Simulation summary

formula  system  functional  remark  result
substrate-free HfO2 film 6 cation layers thick, cut parallel to the (010) plane of the monoclinic P21/c crystal  HCl coverage of 1 per 26 Å² on each side  one-shot HSE06 on r2SCAN+rVV10 orbitals and geometries  this method missed its lab check; sensitive to the arrangement of H; the k-mesh can miss a band edge  mean bulk-based ionization potential (IP) of the top and bottom surfaces 9.09 eV
a free-standing (110) film of 8 cation layers cut from polar orthorhombic (Pca21) ZrO2  polar axis c, with 3 × (O replaced by NH) on each face per 37 Å² cell  r2SCAN+rVV10  not checked against measurements; sensitive to the arrangement of H; the k-mesh can miss a band edge  higher of the two faces' vacuum levels minus the valence band edge energy 5.33 eV; ionisation energy on the lower-vacuum-level side 4.88 eV; E_vac − E_CBM at the surface with the higher vacuum level 1.72 eV; electron affinity of the surface with the lower vacuum level 1.26 eV; computed bandgap (counting any surface states) 3.61 eV